Calculated properties

Compound  Case  Method  Remark  Charge state with minimum formation energy at the In0.5Ga0.5As VBM [e]  q(EF = E_CBM), In0.5Ga0.5As [e]
an As dangling bond (backed by one As, one Ga and one In) with added O near the interface of Al2O3 on As-terminated In0.5Ga0.5As(001)  0.9 Å into the In0.5Ga0.5As from interface 1, the upper As-terminated (001) face of In0.5Ga0.5As against Al2O3  hybrid DFT (HSE06)  one site in one model; shallow levels aren't counted; a lower structure may be missing; the passivant also bonds to other atoms; the passivant doesn't stay bonded at the defect; the defect moves or rebonds away from this site  -1  -3